1. HfO₂ (amorphous, bare surface), reaction Hf(MeCp)2Me(OMe) → Hf(MeCp)2(OMe)* + Me* (Hf(MeCp)2Me(OMe) = methoxo(methyl)bis(methylcyclopentadienyl)hafnium), 1.19 nm² periodic slab model: r2SCAN+rVV10 (remark: not checked against measurements; one patch of a glass that a learned potential made) reaction energy (from the separated reactants to the adsorbed products) -2.94 eV
2. a-SiO₂:OH (4.1 per nm²) with O-Ru(cymene)(chd·H)* from the O-H* + Ru(cymene)(chd) step, reaction Ru(cymene)(chd·H)* + H2 → RuH(cymene)(chd·H)* + H* (with that H on an atom that held the fragment), 1.45 nm² periodic slab model: r2SCAN+rVV10 (remark: not checked against measurements; a product has no bond to the surface, and might desorb; one patch of a glass that a learned potential made; other bonds change too; the precursor's own reaction is doubtful; the slab has a lower form) reaction energy (from the separated reactants to the adsorbed products) -0.61 eV
3. clean (100)-oriented TiN surface, reaction C2H5S2* → C2H4 + HS* + S* at a full inhibitor layer of 1,2-ethanedithiol (bound by ethanedithiol → C2H5S2* + ½ H2; 3.4 per nm²), 1.78 nm² periodic slab model: r2SCAN+rVV10 (remark: this method missed its lab check on layers' densities and losses; other bonds change too; the products may lie far above their lowest places; the reference surface relaxed to a lower form) reaction energy (to the adsorbed products) 0.40 eV